{"formula": "tetragonal BaGe6Ir4", "sg": "I-42m", "xc": "DFT-r2SCAN", "absorptive part of the interband relative permittivity at 0.5 eV": 23, "absorptive part of the interband relative permittivity at 0.75 eV": 6.9, "absorptive part of the interband relative permittivity at 1 eV": 7.9, "absorptive part of the interband relative permittivity at 1.25 eV": 7.6, "absorptive part of the interband relative permittivity at 1.5 eV": 7.0, "absorptive part of the interband relative permittivity at 2 eV": 17}
{"formula": "tetragonal CsOS2V2", "sg": "P4/mmm", "xc": "DFT-r2SCAN", "shear modulus G [GPa]": 41.9, "Young's modulus [GPa]": 102, "Poisson's ratio ν": 0.22, "ρ_calc [g/cm³]": 4.38, "bulk modulus (K) [GPa]": 50.6, "universal elastic anisotropy index": 1.7}
{"formula": "monoclinic F6Rb5", "sg": "C2/m", "xc": "DFT-r2SCAN", "spin polarization of the current [%]": -100}
{"formula": "monoclinic BiMgO5V", "sg": "P21/c", "xc": "DFT-HSE06", "calculated band gap Eg [eV]": 4.40}
{"formula": "monoclinic AgAu6Ba2Sn", "sg": "C2/m", "xc": "DFT-r2SCAN", "DOS at EF [per eV per atom]": 0.33}
{"formula": "IrInSn", "sg": "F-43m", "xc": "DFT-HSE06", "calculated band gap Eg [eV]": 0.00}
{"formula": "tetragonal AsGaPd2Sr", "sg": "P4/nmm", "xc": "DFT-r2SCAN", "Sr 4d partial density of states at the Fermi level per eV per Sr atom": 0.55, "Pd 4d partial density of states at the Fermi level per eV per Pd atom": 0.45, "Ga 4s partial density of states at the Fermi level per eV per Ga atom": 0.059, "Ga 4p partial density of states at the Fermi level per eV per Ga atom": 0.68, "As 4s partial density of states at the Fermi level per eV per As atom": 0.039, "As 4p partial density of states at the Fermi level per eV per As atom": 0.77}
{"formula": "trigonal MgNaO8S2", "sg": "P-3m1", "xc": "DFT-HSE06", "calculated band gap Eg [eV]": 0.00}